Crystal; Space group; Case; Method; Result
NiPt2Pd; P4/mmm; -; PBEsol+DMFT; "largest persistent d-electron local moment in the paramagnet 0.374 μB; instantaneous d-shell moment (maximum over sites) 1.077 μB; m*/m_band 1.387"
Cu₄Nb; I4/m; -; PBEsol+DMFT; "largest persistent d-electron local moment in the paramagnet 0.276 μB; instantaneous d-shell moment (maximum over sites) 1.799 μB; m*/m_band 1.145"
CHfNNb; P4/mmm; -; PBEsol+DMFT; "largest persistent d-electron local moment in the paramagnet 0.075 μB; instantaneous d-shell moment (maximum over sites) 1.645 μB; m*/m_band 1.065"
La3CuO6; P2/m; -; PBEsol+DMFT; "largest persistent d-electron local moment in the paramagnet 0.000 μB; instantaneous d-shell moment (maximum over sites) 0.812 μB"
F₆PdSn; R3̄; biaxially strained by +1.5% in the (0001) plane, cell otherwise fixed; PBEsol+DMFT; "largest persistent d-electron local moment in the paramagnet 1.847 μB; instantaneous d-shell moment (maximum over sites) 1.886 μB"
TiV₃; Fm3̄m; -; PBEsol+DMFT; "largest persistent d-electron local moment in the paramagnet 0.602 μB; instantaneous d-shell moment (maximum over sites) 2.027 μB; m*/m_band 1.427"
δ-NTi; -; biaxial ε∥ = -2%, (111) plane; PBEsol+DMFT; "largest persistent d-electron local moment in the paramagnet 0.054 μB; instantaneous d-shell moment (maximum over sites) 1.427 μB; m*/m_band 1.179"
TiS; Pnma; on the lattice of TiSe; PBEsol+DMFT; "largest persistent d-electron local moment in the paramagnet 0.251 μB; instantaneous d-shell moment (maximum over sites) 1.613 μB; m*/m_band 1.359"
NiScZn₄; P6̄m2; -; PBEsol+DMFT; "largest persistent d-electron local moment in the paramagnet 0.050 μB; instantaneous d-shell moment (maximum over sites) 0.928 μB; m*/m_band 1.080"
MoSnW; I4/mmm; -; PBEsol+DMFT; "largest persistent d-electron local moment in the paramagnet 0.061 μB; instantaneous d-shell moment (maximum over sites) 1.732 μB; m*/m_band 1.067"
As₂HfNi₂; P3̄m1; -; PBEsol+DMFT; "largest persistent d-electron local moment in the paramagnet 0.065 μB; instantaneous d-shell moment (maximum over sites) 0.992 μB; m*/m_band 1.240"
FeSi; Pm-3m; -2% biaxial strain in the (111) plane; PBEsol+DMFT; "largest persistent d-electron local moment in the paramagnet 0.093 μB; instantaneous d-shell moment (maximum over sites) 1.540 μB; m*/m_band 1.286"
CV₂; P3̄m1; +2% [0001] uniaxial strain; PBEsol+DMFT; "largest persistent d-electron local moment in the paramagnet 0.073 μB; instantaneous d-shell moment (maximum over sites) 1.776 μB; m*/m_band 1.219"
AgBiIn₂NiSb; C2; -; PBEsol+DMFT; "largest persistent d-electron local moment in the paramagnet 0.060 μB; instantaneous d-shell moment (maximum over sites) 0.968 μB; m*/m_band 1.142"
HfNiPd; I4mm; -; PBEsol+DMFT; "largest persistent d-electron local moment in the paramagnet 0.074 μB; instantaneous d-shell moment (maximum over sites) 1.000 μB; m*/m_band 1.134"
NaNb₃O₈; C2/c; -; PBEsol+DMFT; "largest persistent d-electron local moment in the paramagnet 0.024 μB; instantaneous d-shell moment (maximum over sites) 1.363 μB"